According to GGA-PBEsol, TiCrCSi (R3m, No. 160) (ε_[0001] = -4.5%, uniaxial) has a D(E) averaged from about 0.2 eV below to about 0.2 eV above E_F of 0.797 states/eV per atom, an average v_F of 2.341 10⁵ m/s, a strain energy per atom of 16.21 meV per atom and a uniaxial stress (+ tensile, − compressive) of -9.636 GPa. At the GGA-PBE level, Hg3Cd (P63/mmc) shows a D(E) averaged from about 0.2 eV below to about 0.2 eV above E_F of 0.279 states/eV per atom. At the LDA level, Au5Bi (R32, No. 155) (ε_[1-100] = +1.6%, uniaxial) shows a D(E) averaged from about 0.2 eV below to about 0.2 eV above E_F of 0.263 states/eV per atom. At the rev-vdW-DF2 level, TiWC2 (R-3m, No. 166) shows a D(E) averaged from about 0.2 eV below to about 0.2 eV above E_F of 0.353 states/eV per atom. At the GGA-PBEsol level, Hg2BiBr (R-3m, No. 166) (at p = 2 GPa) shows a D(E) averaged from about 0.2 eV below to about 0.2 eV above E_F of 0.466 states/eV per atom and an average v_F of 6.166 10⁵ m/s. At the GGA-PBE level, ordered PdGe0.5Si0.5 (Pmn21, No. 31) (biaxially strained by -3% in the (010) plane, cell otherwise fixed) shows a D(E) averaged from about 0.2 eV below to about 0.2 eV above E_F of 0.223 states/eV per atom. According to PBE+SOC, Nb6PtAu (Pm-3, No. 200) has a D(E) averaged from about 0.2 eV below to about 0.2 eV above E_F of 1.200 states/eV per atom. According to TPSS, Nb2SiN (P4/mmm, No. 123) (shear strain of +1.5% between the [110] and [001] directions) has a D(E) averaged from about 0.2 eV below to about 0.2 eV above E_F of 0.615 states/eV per atom, an average v_F of 5.444 10⁵ m/s, a strain energy per atom of 0.606 meV per atom and a shear stress component of 0.928 GPa. According to TPSS, ZrMoN2 (R-3m) has a D(E) averaged from about 0.2 eV below to about 0.2 eV above E_F of 0.520 states/eV per atom and an average v_F of 4.824 10⁵ m/s. At the GGA-PBEsol level, ZnO (P42/mmc, No. 131) (remark: doubtful) shows a D(E) averaged from about 0.2 eV below to about 0.2 eV above E_F of 0.042 states/eV per atom. According to GGA-PBE, ordered Sn0.375Si0.125Ge0.5 (P-43m, No. 215) (+0.8% isotropic strain within the (001) plane) has a D(E) averaged from about 0.2 eV below to about 0.2 eV above E_F of 0.038 states/eV per atom, a strain energy per atom of 0.880 meV per atom and an average in-plane stress (tensile positive) of 0.699 GPa. At the GGA-PBEsol level, Li2VTe2 (P-4m2, No. 115) (in the unit cell of Li2VSe2) shows a D(E) averaged from about 0.2 eV below to about 0.2 eV above E_F of 0.504 states/eV per atom, a spin polarization P close to the Fermi level of 93.76 % and a largest local spin magnetic moment μ_spin of 2.369 μB.